First-principles data

1. rhombohedral ZnAg (R-3m, #166), with the lattice vectors of AuAg: r2SCAN+D3(BJ)-ATM+SOC density of states within about 0.2 eV of the Fermi level 0.275 states/eV per atom, mean Fermi velocity 12.67 10⁵ m/s
2. MoW2H3 (Cmcm): r2SCAN meta-GGA density of states within about 0.4 eV of the Fermi level 0.383 states/eV per atom, highest zone-centre vibration of the computed cell 1064 cm⁻¹, energy of mixing from WH and MoH in the P63/mmc structure -1.088 meV/atom
3. orthorhombic KBa₂SbO₅ (Immm, #71), with the lattice vectors of KBa₂BiO₅: revPBE0 calculated band gap 4.53 eV
4. Sr2FeO2Cl2 (I4/mmm): optB86b-vdW density of states within about 0.2 eV of the Fermi level 0.276 states/eV per atom, spin polarisation near the Fermi level -71.63 %, largest spin moment on one atom 3.090 μB
5. trigonal NaLaHgBr₆ (P312, #149), under 1 GPa: r2SCAN meta-GGA calculated band gap 2.48 eV
6. Sc2AlN3 (P-3m1), -1.5% biaxial strain in the (0001) plane, other dimensions held: DFT (PBEsol) calculated band gap 0.28 eV
7. orthorhombic Tl₃VO₄ (Imm2, #44), -0.75% [100] uniaxial strain: DFT (PBEsol) (remark: without LO-TO splitting) highest zone-center phonon frequency 821 cm⁻¹
8. CdMgZnTe3 (Cc): r2SCAN meta-GGA mean electron effective mass 0.14 electron masses
9. orthorhombic Rb₂K₃AuO₂Te (Pmm2, #25): DFT (PBEsol) elastic Debye temperature 178.6 K
10. orthorhombic ordered Ga₀.₇₅Al₀.₂₅P₀.₂₅As₀.₇₅ (Pmm2, #25), -1.5% (001) biaxial strain: DFT (PBEsol) (remark: doubtful) mean electronic relative permittivity 11.70, long-wavelength refractive index (mean over directions) 3.421
11. tetragonal RbLi₂F₃ (I4/mmm, #139): HSE06+BSE binding energy of the lowest direct exciton 1.567 eV, energy of the lowest bright exciton 8.094 eV, refractive index at 589 nm with excitons 1.515
12. monoclinic ordered NaScSe₀.₅Te₁.₅ (C2, #5), with the lattice vectors of Na₂Ga₂SeTe₃: DD-RSH-CAM calculated smallest direct gap 3.549 eV
13. trigonal RbAgSnCl₆ (P312, #149): DFT-LDA shear modulus (Hill average) 4.05 GPa, Young's modulus (Hill average) 11.26 GPa, elastic constant C11 33.86 GPa, elastic constant C12 25.86 GPa, elastic constant C13 14.76 GPa
14. wolframite-type MgMoO₄ (P2/c, #13): TM (remark: doubtful) hole mass (harmonic mean over directions) 2.785 m_e
15. trigonal ordered Cs₀.₅K₀.₅ZnP (P-3m1, #164): evGW@r2SCAN calculated smallest direct gap 1.870 eV
16. CdZn4S3Te2 (R3m): DFT (PBEsol) lowest optical phonon at the zone centre (negative if imaginary) 27.61 cm⁻¹
17. MgZr2Rh (P4mm): WC volume 19.2 Å³ per atom
18. corderoite (Hg₃S₂Cl₂): HSE06 hybrid DFT calculated smallest direct gap 3.096 eV [experimental value: optical gap 3.2 eV]
19. rhombohedral Ti₂V₂Ru (R-3m, #166): DFT (PBEsol) elastic constant C33 287.5 GPa, elastic constant C44 47.73 GPa, Poisson's ratio (Hill average) 0.364, longitudinal speed of sound in a polycrystal 5.973 km/s, transverse speed of sound in a polycrystal 2.758 km/s, elastic Debye temperature 383.4 K
20. tetragonal VNbCN (I4₁md, #109): HSE06 hybrid DFT (remark: doubtful: it includes the strain energy of another functional's geometry) formation energy -0.80 eV per atom
21. Ta2PtAl3 (P63/mmc), on the lattice of Ta2NiAl3: HSEsol+SOC density of states within about 0.4 eV of the Fermi level 0.272 states/eV per atom
22. cubic NbO₂ (Pa-3, #205): DFT-LDA (remark: doubtful: it includes the strain energy of another functional's geometry) formation energy -2.72 eV per atom [experimental value: NbO2 (I41/a): formation enthalpy -796.2 kJ/mol, or -2.751 eV/atom (298 K)]
23. CaAg2S2 (P-3m1): TASK hole mass (harmonic mean over directions) 0.571 m_e
24. TiAlSi (P-62m): PET-OMAD-S (machine-learned potential) lowest optical phonon at the zone centre (negative if imaginary) 181.0 cm⁻¹
25. cubic Zn₃GaN₄ (P-43m, #215): HSE06 hybrid DFT formation energy 0.54 eV per atom
26. trigonal Na₃In₂GaO₆ (P-31m, #162), +1% [0001] uniaxial strain: DFT (PBEsol) lowest optical phonon at the zone centre (negative if imaginary) 76.42 cm⁻¹, mean electronic relative permittivity 3.842, long-wavelength refractive index (mean over directions) 1.960, birefringence (extraordinary less ordinary index) -0.223
27. NaAsS2 (C2/c): AM05 mean electron effective mass 0.36 electron masses
28. trigonal HfPt₃S₈ (P-3m1, #164), with the lattice vectors of TiPt₃S₈: r2SCAN+D3(BJ) (remark: without LO-TO splitting) highest zone-center phonon frequency 353 cm⁻¹
29. trigonal ordered Cd₀.₂Zn₀.₈Te (P3m1, #156): DD-RSH-CAM calculated band gap 2.17 eV
30. tetragonal Ca₃MgCu₂ (P4/mmm, #123): LDA (VWN) density of states within about 0.2 eV of the Fermi level 0.842 states/eV per atom
31. hexagonal Ta₂Ru₃VN₆ (P-6m2, #187), with the lattice vectors of Ta₂Nb₃VN₆: optPBE-vdW density of states within about 0.4 eV of the Fermi level 0.861 states/eV per atom
32. rhombohedral CaVO₂ (R-3m, #166): r2SCAN meta-GGA (remark: not the ground state) formation energy -2.67 eV per atom